DFT results

| crystal | space group | case | method | volume [Å³ per atom] |
|---|---|---|---|---|
| YNiCu | Pmma | +2% biaxial strain parallel to (100) | DFT-PBEsol | 17.5 |